Formula & Symmetry & Functional & Result \\
\hline
CaZnOS & #186 & r2SCAN & dω/dP of the highest-frequency phonon 6.5 cm-1/GPa; Grüneisen parameter γ$_i$ of the highest-wavenumber mode 0.82; min. Grüneisen γ (modes ≥ 50 cm-1) 0.5; bulk modulus B 78 GPa \\
HfGeS4 & Cmc21 & r2SCAN+rVV10 and r2SCAN & frequency of the most intense IR-active phonon 214 cm^-1; infrared intensity I$_{IR}$ of the strongest IR-active phonon 488 km/mol; sum of infrared (IR) band intensities 1407 km/mol; max. polar LO freq. 521 cm^-1 \\